Calculated properties

[r2SCAN meta-GGA] CoNi8Ir2 (C2/m, No. 12): average net Bader charge per Co atom = 0.24 e, average net Bader charge per Ni atom = 0.07 e, average net Bader charge per Ir atom = -0.41 e
[r2SCAN meta-GGA] Sb2S3 (R-3m, No. 166): E_g (r2SCAN, no SOC) = 0.57 eV; vs experiment: Sb2S3 (orthorhombic): band gap = 1.7 eV (0 K, approximate)
[r2SCAN meta-GGA] Mg2NF (R-3m, No. 166): convex hull distance ΔE_hull = 104 meV per atom, cohesive energy per atom = 4.19 eV/atom, density ρ = 3.08 g/cc; vs experiment: Mg2NF (tetragonal, I41/amd): density = 3.07 g/cm³ (X-ray density, powder X-ray diffraction)
[r2SCAN meta-GGA] Zn3BeSe4 (P-43m, No. 215): Zn-site V_zz = 1.80 ×10²¹ V/m², Zn quadrupolar asymmetry parameter η_Q = 0.00, magnitude of C_Q(Zn) = 5.31 MHz, highest NQR transition frequency for Zn = 1.59 MHz, Be-site V_zz = 0.00 ×10²¹ V/m², Se-site V_zz = 1.39 ×10²¹ V/m²
[r2SCAN meta-GGA] SrPdGa3 (I4mm, No. 107): incompressibility = 72 GPa
[r2SCAN meta-GGA] TiIrSi (P-62m, No. 189): closest Ir–Si contact distance = 2.39 Å, closest Ti–Si contact distance = 2.67 Å
[r2SCAN meta-GGA] Co7Ir (Fm-3m): distance between nearest cobalt atoms = 2.53 Å, closest Co–Ir contact distance = 2.53 Å
[r2SCAN meta-GGA] YAu4Zn2Al (R-3m, No. 166): average net Bader charge per Y atom = 1.85 e, average net Bader charge per Au atom = -1.16 e, average net Bader charge per Zn atom = 0.45 e, average net Bader charge per Al atom = 1.91 e
[r2SCAN meta-GGA] Y3Mg2 (R-3c, No. 167): average net Bader charge per Y atom = 0.79 e, average net Bader charge per Mg atom = -1.18 e
[r2SCAN meta-GGA] LiUAsN (P4/nmm): E_form = -1.27 eV/atom
[r2SCAN meta-GGA] BiCu7O12 (Im-3, No. 204): 2p orbital population per O atom (occupied states) = 5.0, centre of gravity of the occupied O 2p states with respect to the top of the valence band = -3.25 eV
[r2SCAN meta-GGA] V2NiPd6 (Fmmm): G-modulus = 73.9 GPa, elastic modulus (E) = 195 GPa, Poisson coefficient = 0.32, density ρ = 10.5 g/cc, bulk modulus under hydrostatic loading = 182 GPa, A_U = 0.61
[r2SCAN meta-GGA] Rh3Sn7 (Im-3m, No. 229): incompressibility = 111 GPa
[r2SCAN meta-GGA] Tl2Cd2TeO6 (C2/m, No. 12): incompressibility = 76 GPa
[r2SCAN meta-GGA] Sr3AuAl3Si2 (P-62m, No. 189): orbital-resolved DOS at E_F for Sr 4d (eV⁻¹ per Sr atom) = 0.081, orbital-resolved DOS at E_F for Au 5d (eV⁻¹ per Au atom) = 0.072, orbital-resolved DOS at E_F for Al 3p (eV⁻¹ per Al atom) = 0.11, orbital-resolved DOS at E_F for Si 3p (eV⁻¹ per Si atom) = 0.14
[r2SCAN meta-GGA] Sr5In5Si (P-6m2, No. 187): σ_abs/V for a small spherical nanoparticle in water at λ = 400–700 nm = 19 μm²/μm³, σ_abs/V for a small spherical nanoparticle in water at λ = 700–1350 nm = 4.2 μm²/μm³
[HSE06 hybrid DFT] TlMg2In2Cl7 (C2/m, No. 12): calculated minimum direct energy gap = 4.01 eV, calculated energy gap including spin-orbit interaction = 3.90 eV, calculated minimum direct band gap with spin-orbit coupling = 3.91 eV
[HSE06 hybrid DFT] KO2 (Immm, No. 71): maximum absolute site-projected moment within O spheres = 0.32 μB
[r2SCAN+U] Cu2NiTeO6 (I212121, No. 24): convex hull distance ΔE_hull = 15 meV per atom, density ρ = 6.24 g/cc, formation enthalpy with spin-orbit coupling = -1.048 eV/atom
[r2SCAN meta-GGA] Zr9Pt11 (I4/m, No. 87) (remark: elastically unstable): 16 component of the elastic stiffness tensor in Voigt notation = -35.8 GPa
[r2SCAN+rVV10] C20H12O5W (P-1, No. 2): volume per atom = 11.0 Å³/atom
[r2SCAN meta-GGA] Ca3Ga2As4 (Pnnm, No. 58): dE_g/dP = -7.8 meV/GPa, calculated ∂E_g/∂(ln V) = 0.38 eV, calculated volume deformation potential of the minimum direct band gap = 0.38 eV, bulk modulus under hydrostatic loading = 48.9 GPa
[r2SCAN meta-GGA] La2ScIn3 (P4/mmm, No. 123): ρλ along the worst axis = 38.7 ×10⁻¹⁶ Ω m²
[r2SCAN meta-GGA] CoRh6Pt5 (Immm): absolute value of the spin moment μ_S at the Co site (SOC included) = 2.34 μB, absolute value of the spin moment μ_S at the Rh site (SOC included) = 0.45 μB, absolute value of the spin moment μ_S at the Pt site (SOC included) = 0.19 μB, net spin moment with SOC = 5.78 μB per formula unit